Calculated properties

crystal; space group; system; theory; remark; result; measured
Cu2BeSiS4; #62; -; r2SCAN+rVV10; -; "volumetric mass density 3.60 g cm⁻³; energy relative to the most stable decomposition products 46 meV/atom; cohesive energy (E_coh) 4.36 eV/atom"; -
cesium technetium oxide (CsTcO4); #62; -; r2SCAN; -; "self-trapping energy for holes 1.03 eV; position of the hole polaron level relative to the valence band edge 2.41 eV"; -
LuSbO4; #13; -; r2SCAN; -; "volumetric mass density 8.03 g cm⁻³; energy relative to the most stable decomposition products 18 meV/atom; cohesive energy (E_coh) 5.62 eV/atom"; -
Cu2O grown in a hydrogen ambient (10^−1 bar, 1010 °C, anion share 1) with Li at a doping level of 10^18 cm⁻³ and given a post-growth anneal at 400 °C; -; -; HSE06 with PBEsol spin-orbit and vibrational shifts; hydrogen from H2 or its compound with the anion, whichever gives it the lower chemical potential; acceptor level above the valence band maximum 0.145 eV; -
germanium (dopant: gallium, concentration: 10^19.8 atoms/cm³, growth temperature: 600 °C); -; -; VASP (PBEsol with hybrid band edges); -; "log10 of the p-type carrier density in 1/cm³ 19.80; log10 of the solubility limit in cm⁻³ 20.39; chemical-potential supersaturation -0.306 eV"; -
thorium nickel copper phosphide (Th2Ni4Cu4P); #38; -; r2SCAN; -; magnetization M 0.00 μ_B/atom; -
NaSr3SbO6; #167; -; r2SCAN; -; magnetization M 0.00 μ_B/atom; -
zirconium tantalum carbide (ZrTa3C4); #166; H interstitial (H_i); r2SCAN; -; "E_bind (single H interstitial) -1.57 eV; volume occupied by a single inserted H atom 2.8 Å3; difference in total cell magnetic moment (with minus without one interstitial H atom) 0.00 Bohr magnetons"; -
lutetium nickel gallium germanide (LuNiGaGe2); #65; H interstitial (H_i); r2SCAN; -; "E_bind (single H interstitial) -0.29 eV; volume occupied by a single inserted H atom 2.3 Å3; difference in total cell magnetic moment (with minus without one interstitial H atom) 0.00 Bohr magnetons"; -
CaAl4; Imma; -; r2SCAN; -; "volumetric mass density 2.49 g cm⁻³; energy relative to the most stable decomposition products 62 meV/atom; cohesive energy (E_coh) 3.45 eV/atom; total density of states (TDOS) at E_F 0.28 per eV per atom"; CaAl4 (phase not stated): density 2.33 g/cm³ (X-ray density)
IrSi2–Si junction (A orientation, doping density 3 × 10²⁰ cm⁻³, P fraction 1/3 in plane 0); -; -; our DFT code (PBE); -; "electron Schottky barrier 0.496 eV; work of separation per unit area 2.33 J/m^2; Fermi-level depth (in the slab's own bands) 0.00 eV; log10 of the p-type specific contact resistivity -9.09 Ω cm²"; -
AcInSi; P-6m2; -; r2SCAN; -; "volumetric mass density 7.39 g cm⁻³; energy relative to the most stable decomposition products 82 meV/atom; cohesive energy (E_coh) 4.08 eV/atom; total density of states (TDOS) at E_F 0.31 per eV per atom"; -
K3AsSe3; #198; -; r2SCAN+rVV10; -; atomic volume 32.0 A^3/atom; -
ordered Na2Ba0.5Sr0.5O2; #164; -; r2SCAN; -; "volumetric mass density 3.98 g cm⁻³; energy relative to the most stable decomposition products 15 meV/atom; cohesive energy (E_coh) 3.90 eV/atom"; -
potassium aluminum silicide (KAlSi); #129; -; r2SCAN; -; magnetization M 0.00 μ_B/atom; -
Th2SbN2; #139; -; r2SCAN; -; calculated E_g 0.00 eV; -